Compound, Symmetry, System, Theory, Remark, Result
ZnO, -, Cl–Cl complex (Cl_O–Cl_O), PBE0, -, association energy for Cl_O (q = +1) + Cl_O (q = +1) → (Cl_O–Cl_O) (q = +2) (energy cost of separating the pair) -0.49 eV
c-In2O3, -, W–C complex (W_In–C_O), PBE0, the host may rearrange around C_O–W_In(+8); C_O–W_In(+8) may not be converged; C_O(+5) may not be converged; a level of C_O–W_In may be missing, association energy for C_O (q = +5) + W_In (q = +3) → (C_O–W_In) (q = +8) (energy cost of separating the pair) -4.80 eV
polar orthorhombic HfO2, "Pca21, no. 29", Ta–Mg complex (Ta_Hf–Mg_Hf), HSE06, -, association energy for Mg_Hf (q = -2) + Ta_Hf (q = +1) → (Mg_Hf–Ta_Hf) (q = -1) (energy cost of separating the pair) 0.50 eV; association energy for Mg_Hf (q = -2) + Ta_Hf (q = 0) → (Mg_Hf–Ta_Hf) (q = -2) (energy cost of separating the pair) 0.16 eV
β-Si3N4, -, O–Mg complex (O_i–Mg_Si), PBE0, Mg_Si–O_i can rearrange into a lower defect, association energy for Mg_Si (q = -1) + O_i (q = 0) → (Mg_Si–O_i) (q = -1) (energy cost of separating the pair) 1.06 eV; association energy for Mg_Si (q = -2) + O_i (q = 0) → (Mg_Si–O_i) (q = -2) (energy cost of separating the pair) 0.69 eV
4H-SiC, P63mc, As on Si's site next to As on Si's site, HSE06, -, "association energy for p-type limit, E_F = E_v (energy cost of separating the pair) -0.48 eV; association energy for E_F = E_v + E_g/2 (energy cost of separating the pair) -0.48 eV"
alpha-SnO, -, vacancy–vacancy complex (V_Sn–V_Sn), r2SCAN, v_Sn–v_Sn(-4) may not be converged, association energy for V_Sn (q = -2) + V_Sn (q = -2) → (V_Sn–V_Sn) (q = -4) (energy cost of separating the pair) -0.47 eV
alpha-quartz SiO2, P3221, As on Si's site next to interstitial H, PBE0, -, association energy for As_Si (q = -1) + H_i (q = +1) → (As_Si–H_i) (q = 0) (energy cost of separating the pair) 3.28 eV; association energy for As_Si (q = -1) + H_i (q = -1) → (As_Si–H_i) (q = -2) (energy cost of separating the pair) -0.42 eV
InGaZnO4, "P2/m, no. 10", "Sn–Hf complex (Sn_In–Hf_In), chemically ordered alloy", HSE06, -, "association energy for p-type limit, E_F = E_v (energy cost of separating the pair) -0.27 eV; association energy for E_F = E_v + E_g/2 (energy cost of separating the pair) -0.27 eV; association energy for n-type limit, E_F = E_c (energy cost of separating the pair) -0.27 eV; association energy for neutral defects (energy cost of separating the pair) -0.27 eV"